First-principles data

Compound & Space group & Functional & Remark & Result \\
\hline
orthorhombic LaMg$_{2}$VN$_{4}$ & Pmn2$_{1}$ & r2SCAN & signs depend on the cell's orientation & electrons' part of the Pockels coefficient (r33) 1.64 pm/V; electrons' part of the Pockels coefficient (r51) -1.40 pm/V; electrons' part of the Pockels coefficient (r13) -1.30 pm/V; electrons' part of the Pockels coefficient (r42) -0.64 pm/V; electrons' part of the Pockels coefficient (r23) -0.69 pm/V \\
orthorhombic Mg$_{2}$InPN$_{4}$ & Pmn2$_{1}$ & r2SCAN & signs depend on the cell's orientation & electrons' part of the Pockels coefficient (r33) 0.51 pm/V; electrons' part of the Pockels coefficient (r23) -0.16 pm/V; electrons' part of the Pockels coefficient (r42) -0.15 pm/V; electrons' part of the Pockels coefficient (r51) -0.55 pm/V; electrons' part of the Pockels coefficient (r13) -0.51 pm/V \\
monoclinic Ta$_{2}$O$_{5}$ (tantalum pentoxide) & Cm & r2SCAN & signs depend on the cell's orientation & electrons' part of the Pockels coefficient (r33) -0.45 pm/V; electrons' part of the Pockels coefficient (r11) -0.25 pm/V; electrons' part of the Pockels coefficient (r51) -0.23 pm/V; electrons' part of the Pockels coefficient (r62) -0.01 pm/V; electrons' part of the Pockels coefficient (r13) -0.22 pm/V; electrons' part of the Pockels coefficient (r21) 0.00 pm/V \\
tetragonal Ta$_{2}$Ir$_{2}$GaSb & I$\bar{4}$2d & r2SCAN & signs depend on the cell's orientation & electrons' part of the Pockels coefficient (r41) 0.93 pm/V; electrons' part of the Pockels coefficient (r63) 0.93 pm/V \\